Calculated properties

Compound, Case, Theory, Remark, Result
a-SiO₂ (4.1 OH/nm²), "reaction O-H* + GaCl3 → O-GaCl2* + HCl, 1.45 nm² cell", rev-vdW-DF2//r2SCAN+rVV10, r2SCAN+rVV10 missed its lab check on barriers; one patch of a glass that a learned potential made; the reference surface relaxed to a lower form; the slab has a lower form, "transition-state level, with the zero of energy at the separated reactants -0.35 eV"
clean Ru(0001), "reaction Hf(NEtMe)4 → Hf(NEtMe)3* + NEtMe* (Hf(NEtMe)4 = tetrakis(ethylmethylamido)hafnium) at a full inhibitor layer of bis(dimethylamino)dimethylsilane (bound by SiMe2(NMe2)2 → SiC6H17N2* + ½ H2; 1.9 per nm²), less one molecule per cell,, 1.57 nm² cell", r2SCAN+rVV10, not checked against measurements; an unconfirmed saddle, "transition-state level, with the zero of energy at the separated reactants -0.18 eV; transition-state energy relative to the adsorbed state 1.25 eV; change in transition-state energy due to the inhibitor (inhibited − uninhibited, most favorable site on each) 2.91 eV"
clean W(110), "reaction Zr(NMe2)4 → Zr(NMe2)3* + NMe2* (Zr(NMe2)4 = tetrakis(dimethylamido)zirconium) at a full inhibitor layer of (dimethylamino)trimethylsilane (bound by SiMe3(NMe2) → SiC5H14N* + ½ H2; 2.0 per nm²), 1.48 nm² cell", optB88-vdW//r2SCAN+rVV10, "not checked against measurements; other bonds change too; the inhibitors move aside, over an unknown barrier", "transition-state level, with the zero of energy at the separated reactants 0.79 eV; transition-state energy relative to the adsorbed state 1.70 eV; change in transition-state energy due to the inhibitor (inhibited − uninhibited, most favorable site on each) 3.91 eV; energy change of reaction from isolated reactants to adsorbed products 0.01 eV"
a-Si₃N₄ surface bearing 4.3 NH₂ groups and 4.3 NH groups per nm², "reaction [C5H7O2]* + MoO2Br2 → Br* + [C5H7O2]MoO2Br at a full inhibitor layer of acetylacetone (enol) (bound by Hacac + NH2* → C5H7O2* + NH3; 3.4 per nm²), 1.16 nm² cell", rev-vdW-DF2//r2SCAN+rVV10, not checked against measurements; a higher saddle may lie on the way; its edge-sharing tetrahedra may be unusually reactive; one patch of a glass that a learned potential made; the slab has a lower form, "transition-state level, with the zero of energy at the separated reactants 2.54 eV; transition-state energy relative to the adsorbed state 3.36 eV"
amorphous Al2O3 with 7.2 OH per nm², "reaction O-H* + MoCl5 → O-MoCl4* + HCl at a full inhibitor layer of HCOOH (bound by HCOOH + OH* → CHO2* + H2O; 4.5 per nm²), 1.11 nm² cell", r2SCAN+rVV10, not checked against measurements; an unconfirmed saddle; one patch of a glass that a learned potential made; other bonds change too; the slab has a lower form, "transition-state level, with the zero of energy at the separated reactants 0.79 eV; transition-state energy relative to the adsorbed state 2.15 eV; change in transition-state energy due to the inhibitor (inhibited − uninhibited, most favorable site on each) 2.10 eV"